DFT results

Na4MgTe2BrCl (space group I4mm) / DFT-PBE / incompressibility 19 GPa
lonsdaleite (C) (space group P63/mmc), (10-11) surface, 6.8 Å film, hydrogen-capped / PBE0@PBE / EA 0.41 eV
gamma-HMnO2 (space group P21/c), Cl substituting for O (3-fold site), 1 in 16 / r2SCAN+rVV10 / total spin magnetic moment of the cell 0.994 μB / largest local spin magnetic moment μ_spin 3.893 μB
molybdenum, (111) face, film thickness 6.3 Å / DFT-PBEsol / average nearest-neighbor distance 2.594 angstrom / height difference between the highest and lowest nuclei in the film 5.020 angstrom / separation of the closest pair of atoms 2.510 angstrom
WMoSeTe3 (space group Cm) / rev-vdW-DF2 / lattice parameter a 28.28 angstrom / cell parameter along the b axis 3.476 angstrom / unit cell dimension c 6.023 angstrom
ZrTiN2 (space group P4/mmm) / DFT-r2SCAN / density of electronic states g(E) within roughly 0.4 eV on either side of the Fermi level 0.403 states/eV per atom
IrCo3 (space group P-6m2), Mn_{Ir}, 25% Mn doping / DFT-PBEsol / density of electronic states g(E) within roughly 0.4 eV on either side of the Fermi level 1.234 states/eV per atom / near-E_F spin polarization -8.80 % / total spin magnetic moment of the cell 20.28 μB
NbReGe4 (space group C2/m), (100) face, film thickness 12.4 Å / MACE-MPA-0 (machine-learned potential) / E_surf 0.87 J/m2
B20 ruthenium monosilicide, (001) face, film thickness 7.0 Å / DFT-PBEsol / E_surf 2.41 J/m2
Ni4AuCuSn2 (space group R-3m), Co substituting for Ni (next to 3 Au, 1 Cu, 6 Ni and 4 Sn), 6.25% Co / DFT-r2SCAN / density of electronic states g(E) within roughly 0.4 eV on either side of the Fermi level 0.564 states/eV per atom
ordered HgSe0.8Te0.2 (space group I-4m2) / DFT-r2SCAN / lattice parameter a 4.450 angstrom / unit cell dimension c 31.13 angstrom / crystallographic density D_x 7.793 g/cm³ / average nearest-neighbor distance 2.703 angstrom / separation of the closest pair of atoms 2.688 angstrom
cubic spinel zinc gallate, V_{Ga}⁰, relative to the pure elements, supercell of 28 atoms / DFT-PBEsol / ΔE_f 9.19 eV
Ge2ScGaTe5 (space group P3m1) / rVV10 / density of electronic states g(E) within roughly 0.4 eV on either side of the Fermi level 0.383 states/eV per atom
ScAg, (110) film, about 10 Å thick / DFT-PBEsol / density of electronic states g(E) within roughly 0.2 eV on either side of the Fermi level 1.088 states/eV per atom
W3Mo2Si10 (space group C2/m) / DFT-PBE / density of electronic states g(E) within roughly 0.4 eV on either side of the Fermi level 0.123 states/eV per atom
NbRu2Al (space group Fm-3m), (110) face, film thickness 8.7 Å / DFT-PBEsol / density of electronic states g(E) within roughly 0.2 eV on either side of the Fermi level 0.593 states/eV per atom
W2MoS6 (space group Cm), two-dimensional crystal, 3 monolayers / DFT (LDA) (remark: doubtful) / EA 4.46 eV
TiSnS4 (space group P2/m), sheet, 1 layer / PET-MAD-S 1.6 (machine-learned potential) (remark: doubtful: it includes the strain energy of another functional's geometry) / formation energy per atom -0.97 eV per atom
ZrNbCN (space group R3m), (11-20) face, film thickness 6.4 Å / DFT-PBEsol / WF 3.48 eV
HfZrC2 (space group R-3m), (10-10) surface, 4.7 Å film / MACE-MPA-0 (machine-learned potential) / E_surf 3.57 J/m2
chalcopyrite magnesium silicon nitride, (110) face, film thickness 4.9 Å / HSE06@PBE / EA 2.66 eV
Fe3Pt2Pd3Ni4 (space group P2/m), Co_{Pt}, sublattice concentration 1/4 / DFT-PBEsol / density of electronic states g(E) within roughly 0.4 eV on either side of the Fermi level 0.867 states/eV per atom / near-E_F spin polarization -52.52 % / total spin magnetic moment of the cell 28.71 μB / largest local spin magnetic moment μ_spin 3.072 μB
CoNiSi2 (space group P21), (100) face, film thickness 13.4 Å / PET-OMAD-S (machine-learned potential) / E_surf 1.98 J/m2
Mg14MoGa (space group Amm2), H_{i}⁰, 32-atom simulation cell / DFT-PBEsol / density of electronic states g(E) within roughly 0.4 eV on either side of the Fermi level 0.512 states/eV per atom
NaFeAs (space group P4/nmm) / DFT (LDA) / density of electronic states g(E) within roughly 0.4 eV on either side of the Fermi level 0.571 states/eV per atom
HfSnO4 (space group Pmma) / DFT-r2SCAN / lattice parameter a 3.997 angstrom / cell parameter along the b axis 6.457 angstrom / unit cell dimension c 9.448 angstrom / crystallographic density D_x 4.920 g/cm³ / average nearest-neighbor distance 1.973 angstrom / average bond length from Hf to its 5 closest atoms 2.021 angstrom
ScTaPbGe3 (space group C2) / DFT-PBE / average bond length from Ge to its 10 closest atoms 2.971 angstrom / average bond length from Pb to its 10 closest atoms 2.982 angstrom
MoCo2B4 (space group Immm), (001) face, film thickness 18.5 Å / MACE-MPA-0 (machine-learned potential) / E_surf 2.52 J/m2
SnGe2SiO8 (space group P-1) / HSE06@PBE / theoretical bandgap 3.69 eV
scandium chloride (space group R-3), two-dimensional crystal, 2 monolayers / PBE+D3(BJ) / ionisation energy 8.12 eV
GaAl3O6 (space group R3), Hg substituting for Ga, 1 in 4 / PW91 / total spin magnetic moment of the cell 1 μB / largest local spin magnetic moment μ_spin 0.162 μB
beta-silicon nitride, (0001) face, film thickness 5.8 Å / vdW-DF-C09 (remark: doubtful: it includes the strain energy of another functional's geometry) / E_surf 3.11 J/m2 [measured: Si3N4 (phase not stated): mean surface energy 1.8 J/m² (powder, clean, not oxidised)]